DFT results

Compound; Space group; System; Theory; Seebeck coefficient S at T = 900 K and doping concentration 1e+18 cm⁻³ [μV K⁻¹]; Seebeck coefficient S at T = 900 K and doping concentration 1e+19 cm⁻³ [μV K⁻¹]; Seebeck coefficient S at T = 900 K and doping concentration 1e+20 cm⁻³ [μV K⁻¹]; Seebeck coefficient S at T = 900 K and doping concentration 1e+21 cm⁻³ [μV K⁻¹]
BaTeO4; P2_1/c, no. 14; conduction-band electrons; r²SCAN + SOC; -570; -373; -185; -54